First-principles data

r2SCAN gives a Ca3Ir2(10-10) slab (#148) a surface energy σ of 0.78 J/m^2. r²SCAN+rVV10 gives Sr3AlN3 (#14) a magnetic moment of 0.00 μB/atom. LDA gives La5Sn3Se (#193) a bulk elastic modulus of 60 GPa. r2SCAN predicts that Co9Pd2Al5Te2 (#139) has a calculated density of 7.83 g/cm^3, an energy relative to the most stable decomposition products of 159 meV per atom, an E_coh of 4.32 eV/atom and a DOS at E_F of 0.39 per eV per atom.